amorphous MoO3 with 4.1 OH per nm² (a model of molybdenum's native oxide), reaction O-H* + MoO2Cl2 → O-MoO2Cl* + HCl at a full inhibitor layer of (dimethylamino)trimethylsilane (bound by SiMe3(NMe2) + H* → SiC3H9* + C2H7N; 2.7 per nm²), less one molecule per cell,, 1.46 nm² cell, gas at 10 Pa / transition-state theory on r²SCAN+rVV10 (remark: not checked against measurements; from a constrained structure, not a true saddle; one patch of a glass that a learned potential made; with estimated vibrations) / Arrhenius activation energy of the reaction from the adsorbed state at 400 °C 0.75 eV / log10 of the forward prefactor in s⁻¹ at 400 °C, with the adsorbed state as the initial state 13.2 / common logarithm of the forward reaction rate coefficient (per second, from the adsorbed state) at 400 °C 7.6 / log10 of the reactive sticking probability at 400 °C -3.5
the reaction Ti(CH3CH(CH2)CH3)CpCl2* → Ti(CH3C(CH2)CH3)CpCl2* + H* on Al-terminated Al3Ti(110) / rev-vdW-DF2 (remark: this method missed its lab check; the barrier may be too low, as DFT didn't follow the whole path) / intrinsic activation energy of the surface step, from the adsorbed reactant 0.73 eV
Ni_Mo defect 1.1 Å beneath the Si-terminated surface of tetragonal MoSi2(112) / rev-vdW-DF2 (remark: metastable, as a structure with a displaced host atom lies lower) / Δz of Ni from the topmost clean-surface atoms (positive outward) -1.42 Å / Ni offset from the lattice site 0.28 Å / closest nickel–silicon contact distance 2.37 Å / Bader charge on Ni -0.34 e / largest shift in a host atom's position 0.33 Å
non-crystalline In–Ga–Zn oxide with [In]:[Ga]:[Zn] = 5:1:3, O atom (bonded to 1 In and 3 Zn; 3.59 Å from the defect) at an O vacancy holding one H (charge +1; as H on metal; the missing O was bonded to 3 In and 1 Zn; nearest metals Zn at 1.6 Å, In at 2.1 Å, In at 2.6 Å, Zn at 3.0 Å and In at 3.0 Å) / HSE06 on r²SCAN geometries (remark: such values missed their lab check; a learned potential made the glass) / ¹⁷O C_Q 3.01 MHz